{"compound": "bare W(110) versus amorphous Si3N4 with 4.3 NH2 and 4.3 NH per nm²", "system": "initial uptake of (diisopropylamino)silane with no inhibitor, 10 Pa precursor partial pressure", "method": "transition-state theory on rev-vdW-DF2//r2SCAN+rVV10 (no better than guessing on published processes)", "remark": "this method missed its lab check on sticking probabilities; first steps on ideal surfaces, not a film's selectivity; one patch of a glass that a learned potential made; the slab has a lower form; this approach missed its lab check on selectivity; uptake on Si3N4 may be too low; uptake on W(110) may be too high", "log10 of the relative uptake rate on W(110) versus Si3N4 at 150 °C": 13.3, "log10 of the relative uptake rate on W(110) versus Si3N4 at 250 °C": 12.0, "log10 of the relative uptake rate on W(110) versus Si3N4 at 350 °C": 11.1}